Simulation summary

With r²SCAN, we obtain for Sn substituting for As (next to 3 Hf and 3 Ta) in HfTa3C2As2 in P3m1 (1 in 8) a lattice constant a of 3.343 Å, a lattice constant c of 12.16 Å, a mean distance from the doped site to its 6 nearest neighbours of 2.797 Å and a change in volume per atom of 1.355 %.
Calculations on the point defect Si_{As} in monoclinic CsZnAs in C2/m (substitution level 1/12) with r²SCAN yield a lattice constant a of 14.65 Å, a lattice constant b of 4.171 Å, a lattice constant c of 6.758 Å, a mean distance from the doped site to its 3 nearest neighbours of 2.430 Å and a change in volume per atom of 0.179 %.
With r²SCAN, we obtain for triclinic In₄Sn₃O₁₂ in P1 a lattice constant a of 6.197 Å, a lattice constant b of 6.252 Å, a lattice constant c of 6.284 Å, a density of 7.202 g/cm³, a mean distance to the nearest neighbour of 2.074 Å and a mean distance from Sn to its 6 nearest neighbours of 2.098 Å. Experiment gives In4Sn3O12 (rhombohedral, fluorite-related, R-3) a density of 7.3 g/cm³ (theoretical (X-ray) density).
With HSE06+D3, we obtain for monoclinic Sb₂OSSe in C2/m a lattice constant a of 11.25 Å, a lattice constant b of 4.054 Å, a lattice constant c of 10.29 Å, a density of 5.400 g/cm³, a mean distance to the nearest neighbour of 2.300 Å and a β of the conventional cell of 103.7 °.
With r²SCAN, we obtain for Hg substituting for Ga (site 2 of 3) in In2Ga5Sb7 in I-4m2 (1 in 10) a lattice constant a of 4.418 Å, a lattice constant c of 44.34 Å, a mean distance from the doped site to its 4 nearest neighbours of 2.786 Å and a change in volume per atom of 1.031 %.
Calculations on rhombohedral AgBS₂ in R3c with r²SCAN yield a lattice constant a of 15.51 Å and a lattice constant c of 7.308 Å.
With rVV10, we obtain for N substituting for O (site 3 of 3) in V2O5 in P21/c (10% N) (remark: doubtful) a lattice constant a of 5.099 Å, a lattice constant c of 8.117 Å and a change in volume per atom of 5.009 %.
With PBEsol, we obtain for a (010) thin film of PdNiSn (~9 Å thick, indexed on the ordered crystal's axes) a lattice constant a of 3.912 Å, a lattice constant b of 6.321 Å, a mean distance to the nearest neighbour of 2.562 Å and a height between the outermost atoms of 7.724 Å.
With r²SCAN, we obtain for Zr2CrIr2CuAl2 in P-4m2 a lattice constant a of 4.369 Å and a lattice constant c of 6.601 Å.
Calculations on tetragonal WFePt₂ in P4/mmm with r²SCAN yield a lattice constant a of 2.732 Å, a lattice constant c of 7.827 Å, a density of 17.90 g/cm³, a mean distance to the nearest neighbour of 2.725 Å and a shortest distance between two atoms of 2.723 Å.
With r²SCAN, we obtain for trigonal Ti₆NO in P-31c a lattice constant a of 5.152 Å and a lattice constant c of 9.465 Å.
Calculations on rhombohedral Cs₄HgP₂ in R-3m with HSE06 yield a lattice constant a of 6.248 Å, a lattice constant c of 28.38 Å, a density of 4.123 g/cm³, a mean distance to the nearest neighbour of 3.089 Å and a shortest distance between two atoms of 2.397 Å.